First-principles data

r2SCAN predicts that P substituting for Al at the coincidence interface of Al-terminated θ-CuAl2(001) with TiN(001) (most stable solute position, Γ = 1/0.72 atoms/nm², 1:4 interface supercell, twisted by 0°, TiN lattice strained 0.3% and 0.3%) (remark: an idealized interface, with no sites tried inside the TiN) has a shortest P-Cu distance from the solute of 2.45 angstrom, a shortest P-Al distance from the solute of 2.49 angstrom, a shortest P-Ti distance from the solute of 2.85 angstrom, a shortest P-N distance from the solute of 3.07 angstrom and a V$_{Vor}$(P solute) of 16.1 Å3.
DLPNO-CCSD(T)/CBS//B3LYP-D4 plus ωB97M-V/SMD solvation gives Si-Si bond cleavage in SiH(OSiH$_{3}$)(SiH$_{3}$)-SiH$_{3}$ (a cluster model of the native oxide on silicon) by OH⁻ in aqueous solution (3 extra explicit H2O, [etchant] = 1 M, associative pathway) (remark: this method missed its lab check) a ΔG$_{RC}$ relative to isolated reactants (T = 25 °C) of 35.6 kJ mol⁻¹, a ΔG of the first intermediate (adduct) vs. separated reactants at 25 °C of 13.5 kJ mol⁻¹, a ΔG(separated reactants → TS2) for Si–Si bond cleavage at 25 °C of 22.0 kJ mol⁻¹, a G(INT2) − G(separated reactants) at 25 °C (bond broken, new group on the center) of 7.7 kJ mol⁻¹, a ΔG‡ for H transfer via TS3 measured from the separated reactants at 25 °C of 9.8 kJ mol⁻¹ and a ΔG(separated reactants → product complex) at 25 °C of -100.9 kJ mol⁻¹.
PBEsol predicts that Pca2₁ ZrO$_{2}$ with Mg on 3.12% and W on 3.12% of the cation sites (fully relaxed, one Zr$_{30}$MgWO$_{64}$ special quasirandom structure (SQS), single-domain, x_1 along the long axis and x_3 along P, with P referenced to fluorite) (remark: not checked against measurements) has an elastic tensor component C$_{11}$ of 340 GPa, an elastic tensor component C$_{22}$ of 363 GPa, an elastic tensor component C$_{33}$ of 354 GPa, an elastic tensor component C$_{23}$ of 120 GPa, an elastic tensor component C$_{13}$ of 102 GPa and an elastic tensor component C$_{12}$ of 133 GPa.
harmonic transition-state theory on RPBE//rev-vdW-DF2 predicts that Cl atom transfer from adsorbed SiBrCl$_{3}$ to the Si-terminated Mo$_{5}$Si$_{3}$(110) surface, leaving SiBrCl$_{2}$* has a log10 of the reverse rate coefficient in s⁻¹ per surface site at 300 °C, for unit coverages of the reacting species of -2.2 and a base-10 logarithm of the reactive sticking coefficient at 300 °C of -13.8.
r2SCAN+rVV10 gives pseudomorphic Re on Pt(110) (1 monolayer) (remark: the program warned about an electronic state; the slab's magnetism may be an artefact) a work function, φ of 4.53 eV, a d$_{min}$(first layer–Pt_sub) of 2.56 angstrom, a Bader atomic charge averaged over the first layer of 0.54 e, an unsigned Hirshfeld spin moment per atom in the outermost layer of 0.64 μ_B and an ε$_{d}$ − E$_{F}$ (top layer) of -1.17 eV.
LAK on r2SCAN geometries predicts that Fd-3m Ge_(1−x)Pb_x with x = 1.56% (6.8×10²⁰ substitutional Pb atoms per cm³) (non-SOC calculation, ordered array of neutral impurities, host at its undoped r2SCAN lattice constants, conduction band edge defined at L) (remark: not checked against measurements) has a CB velocity ratio (doped/undoped, corrected for zone folding, at the E$_{F}$ expected for 1 e⁻ per dopant) of 1, a spectral weight retained by the unfolded CB at the energy that one electron per dopant would fill it to of 98 %, a contribution of lead orbitals to the conduction band at the hypothetical Fermi surface for one electron per dopant of 1.3 % and a percentage contribution of the replaced atom to the undoped conduction band, at the level it would fill to if each dopant gave one electron of 1.6 %.
r2SCAN + T-matrix and Boltzmann transport gives a Fe substitutional on C (Fe$_{\mathrm{C}}$) in 3C-CSi (defect charge +2, 2S = 2, off-center Fe (vacancy-interstitial-like geometry), n$_{def}$ = 1×10²⁰ cm⁻³, phonon-carrier scattering not included) (remark: this method missed its lab check on dopants that give free carriers; the defect's scattering is probably a little low; leaves out scattering by the defect's spin or reorientation) a mean phonon-defect scattering rate τ⁻¹ at 2 THz from the force-constant perturbation V$_{K}$ alone of 0.25 ns⁻¹, a mean phonon-defect scattering rate τ⁻¹ at 3 THz from the force-constant perturbation V$_{K}$ alone of 1.5 ns⁻¹, a mean phonon-defect scattering rate τ⁻¹ at 4 THz from the force-constant perturbation V$_{K}$ alone of 6.1 ns⁻¹, a mean phonon-defect scattering rate τ⁻¹ at 6 THz from the force-constant perturbation V$_{K}$ alone of 100 ns⁻¹, a mean phonon-defect scattering rate τ⁻¹ at 8 THz from the force-constant perturbation V$_{K}$ alone of 180 ns⁻¹ and a mean phonon-defect scattering rate τ⁻¹ at 12 THz from the force-constant perturbation V$_{K}$ alone of 120 ns⁻¹.
HSE06 on r2SCAN geometries predicts that an In atom (neighbours O at 2.11, 2.11, 2.18, 2.22, 2.24 and 2.28 Å; nearest metal Zn at 3.13 Å; 4.56 Å from the defect) at interstitial H (charge 0; as H on metal; nearest metals Zn at 1.8 Å, In at 2.0 Å, In at 2.7 Å, Zn at 2.9 Å and Zn at 3.6 Å) in amorphous indium gallium zinc oxide with an atomic ratio of In:Ga:Zn = 5:1:3 (remark: a learned potential made the glass; the structure isn't a minimum in HSE06; this form is never the stable one in HSE06) has a s-orbital spin population in the atom's PAW sphere of -0.001 electrons, a p-orbital spin population in the atom's PAW sphere of 0.002 electrons and a spin-up minus spin-down d occupation in the atom's PAW sphere of 0.003 electrons.
PBE0-D3(BJ) on r2SCAN+rVV10 geometries gives one CO molecule in amorphous SiO2 of low density (at one cell's bottleneck, in a ring of 9 Si and 9 O atoms, centred 2.6 Å from the nearest atom of the undisturbed glass, closest contact C to O 2.75 Å) (remark: not checked against measurements; the glass is a bond-switching model) an energy barrier for permeation from the gas phase to the highest saddle point on the most favourable path through the glass of -0.09 eV and a diffusion energy barrier ΔE$_{diff}$ (top of the easiest pathway through the glass, with the lowest-energy site as zero) of 0.21 eV.
ωB97X-D3(BJ) predicts that gaseous Cu(NEt2) (name: (diethylamido)copper) has a Cu–N separation of 1.835 angstrom.
RPBE ΔSCF on r2SCAN+rVV10 geometries gives a surface W atom (bonded to H and 10 W, and to Si of the adsorbate; level with the adsorbate-free surface's top heavy atom) beside reacted SiH2I2 (split into SiH2 (on W) and 2 × I (on W)) on bare W(110) (coverage 0.88 per nm²) (remark: its lab check passed, but had no case like this; other products may be lower) a W 4f7/2 binding energy (referenced to the Fermi level, calibrated to one measured line) of 31.10 eV and a W 4f7/2 chemical shift referenced to the substrate's own W 4f7/2 line of -0.29 eV.
r2SCAN gives a free-standing 1.69 nm diameter [110] nanowire of Ir (Fm-3m) (43 atoms per repeat, 300 K, current along the wire, by projection on atomic spheres) (remark: the k-mesh may miscount a channel) a ballistic conductance projected onto the under-coordinated atoms, normalised to the total of 54.0 %.